Computed values

| Crystal | Symmetry | Case | Functional | Remark | Result |
|---|---|---|---|---|---|
| Cu4Ir8Te15 | P3m1 | - | r2SCAN+rVV10 | - | formation energy per atom -0.1 eV/atom |
| K2HfO3 | Cmcm | (100) surface | DFT-r2SCAN | - | surface formation energy 0.5 J/m² |
| KLa3Te4 | P63/mmc | - | r2SCAN+rVV10 | - | computed VBM–CBM gap 0.0 eV |
| Sr2Nd2O5 | Cmcm | - | DFT-HSE06 | 4f levels left out | computed lowest direct bandgap 4.49 eV |
| (10-11)-oriented ordered W1.5Mo1.5Al surface | R32 | - | DFT-r2SCAN | - | work function Φ 4.3 eV |
| W2NiPt3 | C2/m | - | DFT-r2SCAN | - | calculated density 19.14 g/cc; E_hull (compound itself excluded from the hull) 126 meV per atom; E_coh per atom 6.43 eV/atom; electronic DOS g(EF) 0.72 per eV per atom |
| La3AsSe3 | R3c | - | DFT-HSE06 | - | computed VBM–CBM gap 1.4 eV |
| AlW(PO4)3 | R-3 | - | DFT-r2SCAN | - | volume per atom 13 Å³/atom |